DFT results

Compound & System & Method & Remark & Result \\
\hline
the reaction CH3C(O)CHC(CH2)O* → CH2C(O)CHC(CH2)O* + H* on Ir(100) & - & r²SCAN+rVV10//rev-vdW-DF2 & not checked against measurements & ΔE_rxn (species adsorbed separately) -0.62 eV \\
the reaction CH3CH(CH3)NCCH3* → CH3CH(CH3)NCCH2* + H* on Al/Cu-terminated η2-CuAl(001) (axes b < c < a) & - & RPBE//rev-vdW-DF2 & not checked against measurements & ΔE_rxn (species adsorbed separately) 0.33 eV \\
reaction Al(C2H5)(Cp)* → Al(C2H5)* + (Cp)* on Al-terminated Ni2Al3(10-11) & - & optB88-vdW//rev-vdW-DF2 & this method puts whole depositions too far uphill; an adsorbate's ring lies on the surface, and has nearly left its metal & ΔE_rxn (species adsorbed separately) -0.63 eV \\
La₂Hf₂O₇ glass & reaction Hf-O + HF → Hf-F + H-O of one molecule with one Hf-O bond, at one typical bond & rev-vdW-DF2 on r²SCAN+rVV10 geometries & the same calculation in r2SCAN+rVV10 missed its lab check on reaction energies; a learned potential made the glass; the search is unsure in glasses with a metal; the attacked bond doesn't fully break & E(product) − E(empty glass) − E(free molecule) 0.10 eV \\
reaction ZrCpCl3* + Al* → ZrCpCl2* + AlCl* on Al-terminated D023-ZrAl3(110) & - & rev-vdW-DF2 & this method puts whole depositions too far uphill & ΔE_rxn (species adsorbed separately) -0.16 eV \\
reaction Cu(acac)2* → Cu(CH3C(O)CHC(CH2)O)(acac)* + H* on Al-terminated θ-CuAl2(001) & acac: acetylacetonate & RPBE//rev-vdW-DF2 & this method puts whole depositions too far uphill; the surface itself rearranges; a bond is so stretched that an adsorbate may be little more than its pieces & ΔE_rxn (species adsorbed separately) -0.37 eV \\
the reaction TiBr* → Ti* + Br* on Al-terminated Al3Ti(110) precovered with 5.7 Al(CH3) per nm² & 1.4 nm² cell & RPBE//rev-vdW-DF2 & this method puts whole depositions too far uphill; the layer rearranges into a lower form than its reference; an adsorbed state may be short-lived; the layer has a lower arrangement that the search missed; the search may have missed a lower arrangement of the layer & ΔE_rxn (species adsorbed separately) 0.49 eV \\
otherwise unpassivated InP(110) surface & reaction C(CH3)3* → H* + CH2C(CH3)2(g) (β-hydride elimination; the group's β H atom goes to a surface P atom that is bonded to its site) at two bonded surface atoms (In-C(CH3)3 and bare P), surface cell area 1.47 nm² & rev-vdW-DF2//r²SCAN+rVV10 & not checked against measurements & ΔE to the non-interacting products (reaction energy) 0.81 eV \\
ZrSiO4 glass & reaction Zr-O + NH3 → Zr-NH2 + H-O of one molecule with one Zr-O bond, one bond chosen as representative, 1.99 Å long, coordination 6 O at the attacked Zr and 3 Zr at the leaving O, angles to the bond at that O 107° and 119° & rev-vdW-DF2 on r²SCAN+rVV10 geometries & the same calculation in r2SCAN+rVV10 missed its lab check on reaction energies; a learned potential made the glass; other bonds change too; the search is unsure in glasses with a metal; the attacked bond doesn't fully break & E(product) − E(empty glass) − E(free molecule) 1.25 eV \\
hydroxylated α-Al2O3(0001), with 15.3 bridging OH per nm² & reaction O-H* + O-Sn(OH)3* → (O)2Sn(OH)2* + H2O (condensation; following O-H* + SnCl4 → O-SnCl3* + HCl and then O-SnCl3* + H2O → O-SnCl2(OH)* + HCl and then O-SnCl2(OH)* + H2O → O-SnCl(OH)2* + HCl and then O-SnCl(OH)2* + H2O → O-Sn(OH)3* + HCl; the grafted Sn is bonded to one O and two OH of the surface), 1.37 nm² cell & RPBE//r²SCAN+rVV10 & not checked against measurements & energy of reaction including desorption of the gaseous product 0.83 eV; ΔE_rxn to the separated products at the best site found 0.76 eV; ΔE_rxn to the adsorbed products, prior to product desorption 0.35 eV; energy of desorption of the volatile reaction product 0.48 eV \\
Mo(110) with a 0.5 ML p(2×1) O overlayer in threefold hollow sites & reaction Hf(NMe2)4 → Hf(NMe2)3* + NMe2* (dissociative adsorption), surface cell area 1.12 nm² & RPBE//r²SCAN+rVV10 & not checked against measurements & ΔE_rxn from the separated reactants to the product 0.56 eV; energy of reaction from isolated reactants to product, at the best site identified 0.03 eV \\
the reaction CH3C(CH3)CH3* → CH3C(CH2)CH3* + H* on Al-terminated NiAl(100) & - & optB88-vdW//rev-vdW-DF2 & not checked against measurements & ΔE_rxn (species adsorbed separately) -0.49 eV \\
reaction Mo((CH3)3CN)2(N(CH3)2)2* + H* → Mo((CH3)3CN)2(N(CH3)2)* + HN(CH3)2* on Si-terminated Mo3Si(110) & - & r²SCAN+rVV10//rev-vdW-DF2 & this method puts whole depositions too far uphill & ΔE_rxn (species adsorbed separately) -0.92 eV \\
dissociation of adsorbed HCOOH into adsorbed CHOH and O on the Rh(111) surface precovered with 1.9 MeCp ligands per nm² & 1.57 nm² surface supercell & r²SCAN+rVV10//rev-vdW-DF2 & not checked against measurements; the slab's lower magnetic state isn't used & ΔE_rxn (species adsorbed separately) 0.05 eV \\
amorphous TeO2 & reaction Te-O + NH3 → Te-NH2 + H-O of one molecule with one Te-O bond, lowest found in a search over such bonds & r²SCAN on r²SCAN+rVV10 geometries & the same calculation in r2SCAN+rVV10 missed its lab check on reaction energies; a learned potential made the glass & E(product) − E(empty glass) − E(free molecule) 0.23 eV \\
reaction Si₂H₆* + Br* → SiH₃SiH₂* + HBr* on Si/Ti-terminated C54-TiSi₂(131) (axes a < b < c) & - & optB88-vdW//rev-vdW-DF2 & not checked against measurements; an adsorbate has partly split & ΔE_rxn (species adsorbed separately) 1.25 eV \\
decomposition of chemisorbed or physisorbed CH₃CH₂CCHCCHCH to surface-bound CH₃CHCCHCCHCH and H on Co/Si-terminated CoSi₂(110) & - & rev-vdW-DF2 & not checked against measurements & ΔE_rxn (species adsorbed separately) 0.06 eV \\
breakdown of CHCN already adsorbed on Hf/N-terminated HfN(100) into CH* and CN* & - & RPBE//rev-vdW-DF2 & not checked against measurements & ΔE_rxn (species adsorbed separately) 1.48 eV \\
amorphous LaAlO3 & reaction Al-O + HF → Al-F + H-O of one molecule with one Al-O bond, at one 1.76 Å bond picked for a low product, with the attacked Al bonded to 4 O, and the leaving O to 2 Al and 1 La at angles of 95° and 121° to the bond & r²SCAN on r²SCAN+rVV10 geometries & the same calculation in r2SCAN+rVV10 missed its lab check on reaction energies; a learned potential made the glass; other bonds change too; the search is unsure in glasses with a metal; the molecule falls apart with no barrier; the attacked bond doesn't fully break & E(product) − E(empty glass) − E(free molecule) -1.99 eV \\
H transfer from adsorbed CH₂CCH to the Mo/Si-terminated tetragonal MoSi₂(110) surface to give CHCCH* and H* & - & rev-vdW-DF2 & not checked against measurements & ΔE_rxn (species adsorbed separately) 0.28 eV \\
GaP(110) at zero adsorbate coverage & etch step COF2(g) → COF (on 1 P) + F (on 1 Ga) (COF2 breaking its C-F bond), surface unit cell of 1.25 nm² & ωB97M-V//r²SCAN+rVV10 & not checked against measurements & ΔE from the separated reactants to the product -1.21 eV \\
amorphous hydrogenated carbon (a-C:H) containing 36 at.% hydrogen (C₉₆H₅₄ model) & reaction C=C + HCl → C(Cl)-CH of one molecule with one C=C bond, at one 1.37 Å bond picked for a low product, with the attacked C bonded to 1 H and 2 C, and the double bond's other C to 3 C at angles of 108° and 127° to the bond & r²SCAN on r²SCAN+rVV10 geometries & the same calculation in r2SCAN+rVV10 missed its lab check on reaction energies; the glass is a bond-switching model & E(product) − E(empty glass) − E(free molecule) -1.34 eV \\
reaction H₂O* + Br* → HBr* + OH* on Si-terminated Mo₅Si₃(110) & - & optB88-vdW//rev-vdW-DF2 & not checked against measurements & ΔE_rxn (species adsorbed separately) 0.89 eV \\
(0001) surface of cobalt carrying 1.2 F per nm² on the terrace & etch step *CoF + *F → CoF2(g) (the Co is an adatom, and takes F from the terrace), surface unit cell of 0.84 nm² & RPBE//r²SCAN+rVV10 & not checked against measurements; the initial surface has a lower form; the product is barely a minimum & reaction energy excluding product desorption 0.37 eV \\